{"formula": "lithium lanthanum yttrium telluride Li2LaYTe4", "sg": "P2/m", "xc": "HSE06", "theoretical widest gap near the Fermi level [eV]": 1.588, "theoretical gap between filled and empty levels [eV]": 1.588}